clean Co(0001) surface, MoCl5 adsorbed on a full inhibitor layer of ethanol (bound by EtOH → C2H5O* + ½ H2; 5.4 per nm²), 1.47 nm² cell | rev-vdW-DF2//r2SCAN+rVV10 (remark: not checked against measurements; it binds more strongly between the inhibitors; the adsorbed precursor is ionized, so this holds only at about one per cell) | energy change on adsorption of the intact molecule (negative if bound): -1.49 eV
W-terminated WC(0001), bare, MoF6 adsorbed, 0.88 nm² cell | r2SCAN+rVV10 (remark: not checked against measurements) | energy change on adsorption of the intact molecule (negative if bound): -2.76 eV
(0001) face of beta-Si<sub>3</sub>N<sub>4</sub> with a mixed termination of 6.0 Cl and 6.0 NH per square nanometre, (cyclopentadienyl)tris(dimethylamido)hafnium adsorbed, 1.50 nm² cell | ωB97M-V//r2SCAN+rVV10 (remark: not checked against measurements) | energy change on adsorption of the intact molecule (negative if bound): -0.73 eV
clean W(110) surface, dimethylbis(methylcyclopentadienyl)hafnium adsorbed on a full inhibitor layer of butanethiol (bound by BuSH → C4H9S* + ½ H2; 6.1 per nm²), less one molecule per cell,, 1.48 nm² cell | optB88-vdW//r2SCAN+rVV10 (remark: not checked against measurements; the reference layer relaxed to a lower form) | energy change on adsorption of the intact molecule (negative if bound): -0.91 eV
bare TiN(100), (cyclopentadienyl)tris(dimethylamido)zirconium adsorbed, 1.16 nm² cell | RPBE//r2SCAN+rVV10 (remark: not checked against measurements; crowded by its periodic images) | energy change on adsorption of the intact molecule (negative if bound): 1.44 eV
Ru(0001), with a full layer of H in fcc hollows, tricarbonyl(2,3-dimethylbutadiene)ruthenium adsorbed, 1.01 nm² cell | r2SCAN+rVV10 (remark: not checked against measurements) | energy change on adsorption of the intact molecule (negative if bound): -0.69 eV
amorphous HfO<sub>2</sub> surface with an OH density of 6.7 nm⁻², HfCl4 adsorbed on a full inhibitor layer of pivalic acid (bound by tBuCOOH + OH* → C5H9O2* + H2O; 3.3 per nm²), 1.19 nm² cell | r2SCAN+rVV10 (remark: not checked against measurements; it binds more strongly between the inhibitors; one patch of a glass that a learned potential made) | energy change on adsorption of the intact molecule (negative if bound): -0.46 eV
hydroxylated rutile SnO2(110), with 4.7 terminal OH and 4.7 bridging OH per nm², tricarbonyl(trimethylenemethane)ruthenium adsorbed on a full inhibitor layer of (dimethylamino)trimethylsilane (bound by SiMe3(NMe2) + H* → SiC3H9* + C2H7N; 2.3 per nm²), 1.29 nm² cell | HSE06-D3(BJ)//r2SCAN+rVV10 (remark: not checked against measurements; sensitive to the slab's thickness) | energy change on adsorption of the intact molecule (negative if bound): -0.45 eV
Si(100)-(2×1), with one H on each dimer atom, carrying the product of Si-H* + Mo(NMe2)4 → Si-Mo(NMe2)3* + HNMe2, H2 adsorbed, 1.18 nm² cell | rev-vdW-DF2//r2SCAN+rVV10 (remark: not checked against measurements; the precursor's own reaction is doubtful) | energy change on adsorption of the intact molecule (negative if bound): -0.26 eV
clean Cu(111) surface, bis(ethylcyclopentadienyl)ruthenium adsorbed on a full inhibitor layer of butanoic acid (bound by nPrCOOH → C4H7O2* + ½ H2; 6.1 per nm²), less one molecule per cell,, 1.48 nm² cell | r2SCAN+rVV10 (remark: not checked against measurements; the inhibitors move aside, over an unknown barrier) | energy change on adsorption of the intact molecule (negative if bound): -0.64 eV
(0001)-oriented 4H-SiC whose topmost Si atoms each carry one OH, bis(cyclopentadienyl)ruthenium adsorbed, 0.98 nm² cell | rev-vdW-DF2//r2SCAN+rVV10 (remark: not checked against measurements; on the hexagonally stacked one of this polytype's two terraces) | energy change on adsorption of the intact molecule (negative if bound): -0.46 eV
amorphous SiO2 with 4.1 OH per nm², H2 adsorbed on a full inhibitor layer of octylphosphonic acid (bound by OctPO3H2 + OH* → PC8H18O3* + H2O; 4.1 per nm²), 1.45 nm² cell | rev-vdW-DF2//r2SCAN+rVV10 (remark: r2SCAN+rVV10 missed its lab check on layers' densities and losses; one patch of a glass that a learned potential made; the reference surface relaxed to a lower form; the slab has a lower form) | energy change on adsorption of the intact molecule (negative if bound): -0.05 eV